Calculated properties

At the r²SCAN level, monoclinic BiPdPt2Te (#11) shows a mean distance from the Bi site to its 7 nearest neighbours of 2.843 Å.